bare Pd(111) slab, surface Pd atom (bonded to 9 Pd, and to C of the adsorbate; 0.2 Å above the adsorbate-free surface's top heavy atom) beside intact adsorbed pyridine, surface coverage 0.95 nm⁻²; PBEsol ΔSCF on r2SCAN+rVV10 geometries (remark: its lab check passed, but had no case like this); Pd 3d5/2 binding energy (referenced to the Fermi level, calibrated to one measured line) 335.34 eV; ΔBE(Pd 3d5/2) vs. the substrate peak 0.25 eV